Sr₃SbI₃ (I4₁32) was studied in DFT-HSE06, where its calculated E_gap equals 2.30 eV. Ba₃Ga₂N₄ (Pnna) was studied in DFT-r2SCAN, where its formation energy from the elements equals -0.72 eV atom⁻¹. Within DFT-r2SCAN, Co₅Pt₄ (Cmcm) is found to have a maximum local magnetic moment of 2.16 μB, a magnetic polarization J of 1.13 T, an absolute DOS spin polarization at EF of 60 % and a ferromagnetic stabilization energy relative to the lowest competing magnetic order of 31 meV per magnetic atom. Within r2SCAN+rVV10, CdBe₄Te₅ (I-4m2) is found to have a calculated minimum vertical gap between the valence and conduction bands of 2.10 eV. Bi3InTe6 (R3m) was studied in DFT-HSE06, where its calculated E_gap equals 0.51 eV. Within G0W0 with spin-orbit coupling, ZnHfO₃ (R-3) is found to have a calculated E_gap of 6.14 eV. AlIrTa₂O₈ (Cmm2) was studied in DFT-HSE06, where its calculated minimum vertical gap between the valence and conduction bands equals 3.04 eV, its density equals 9.17 g/cm^3 and its formation energy with respect to competing phases equals 33 meV/atom. W3MoAl8 (C222) was studied in DFT-r2SCAN, where its calculated E_gap equals 0.00 eV. Within DFT-HSE06, Hg₂CdZnSeS₃ (Cm) is found to have a calculated minimum vertical gap between the valence and conduction bands of 1.17 eV. Ba₂Sr₂Cu₂MgScO₅TeSeF(001) surface (P4/nmm) was studied in HSE06, as a correction to r2SCAN+rVV10, where its ionization energy I from DFT-HSE06 equals 2.02 eV and its E_vac − E_CBM (HSE06, most stable face) equals -0.44 eV. TlTa12S8 (C2) was studied in DFT-r2SCAN, where its γ (most stable face and termination) equals 0.13 J m-2 and its work function of the most stable termination of the lowest-energy surface equals 3.76 eV. Mn6Fe4Ge5Si (Amm2) (double counting: fixed, kelvin: 600) was studied in r2SCAN+DMFT at 600 K with a fixed double counting, paramagnetic, where its calculated paramagnetic-phase band gap from dynamical mean-field theory equals 0.0 eV, its max. long-lived local moment mz (DMFT, PM phase) equals 2.87 μB and its maximum DMFT instantaneous local moment √⟨m_z²⟩ equals 3.20 μB. Within DFT-r2SCAN, Cs₃Rh₂Se₄ (C2/c) is found to have a density of 5.08 g/cm^3, a formation energy with respect to competing phases of 56 meV/atom and a cohesive energy of 3.41 eV atom⁻¹. Sr₂BiTaO₆ (P2₁/c) was studied in r2SCAN+rVV10, where its formation energy from the elements equals -2.83 eV atom⁻¹. Within DFT-r2SCAN, Ta₂Ga₃Ge(111) surface (Amm2) is found to have a specific surface energy of 1.75 J m-2. Within DFT-HSE06, CdHfO₃ (Pnma) is found to have a calculated E_gap of 4.06 eV. Within DFT-r2SCAN, NaTa₇Nb₂C₉ (P2/m) is found to have a formation energy from the elements of -0.55 eV atom⁻¹. Within DFT-r2SCAN, HgZr₄N₃(10-12) surface (P6₃/mmc) is found to have a vacuum work function of 3.05 eV. Within r2SCAN with the RPA's correction, a neutral vacant B site in Ti₂TaB₆ (P6/mmm) is found to have a RPA-corrected E_f(VX) for the most electronegative element X of 1.61 eV. KNa₁₁BiNb₃O₁₆(100) surface (C2) was studied in DFT-r2SCAN (remark: perhaps lowered by a distortion), where its specific surface energy equals 1.05 J m-2. When CoSbSe (marcasite type, Pnnm) is measured, the density is 7.68 g/cm³ (298 K, X-ray density). Within r2SCAN+D3, CoSbSe (Pmn2₁) is found to have a density of 7.87 g/cm^3, a formation energy with respect to competing phases of 8 meV/atom and a DOS at EF of 0.12 per eV per atom. Within DFT-HSE06, Mg₉PdSi₁₀P₂₀ (I-4) is found to have a calculated E_gap of 1.19 eV. Within DFT-HSE06, Cs₂SnTe₃ (C2/m) is found to have a calculated minimum vertical gap between the valence and conduction bands of 1.73 eV and a calculated band gap with SOC of 1.51 eV. Within rev-vdW-DF2, Hf₃BiSe (P4/nmm) is found to have a calculated E_gap of 0.00 eV. Within r2SCAN+U, AlVO4 (Cmcm) is found to have an incompressibility of 122 GPa. Within DFT-r2SCAN, NbMoS₄ (Pmmn) (spin-paired calculation) is found to have a calculated E_gap of 0.00 eV. Within DFT-r2SCAN, olivine-type BeAl₂O₄(201) surface is found to have a specific surface energy of 2.03 J m-2. HfTa₂B₆ (P6/mmm) was studied in DFT-PBEsol, where its shear modulus of elasticity equals 230 GPa and its Young's modulus E equals 550 GPa. Li4AgI5 (I-4) was studied in r2SCAN+rVV10, where its V/N equals 32.5 Å³ per atom. Within r2SCAN+rVV10, Ba₄InN₂ (C2/m) is found to have a maximum local magnetic moment of 0.34 μB, a magnetic polarization J of 0.00 T, an absolute DOS spin polarization at EF of 0.00 % and a ferromagnetic stabilization energy relative to the lowest competing magnetic order of -72 meV per magnetic atom. Lu₂Mn₂O₇ (Fd-3m) was studied in DFT-r2SCAN, where its formation energy from the elements equals -2.93 eV atom⁻¹. Within DFT-r2SCAN, ScSi2 (Cmcm) is found to have a shear modulus of elasticity of 74 GPa and a Young's modulus E of 176 GPa.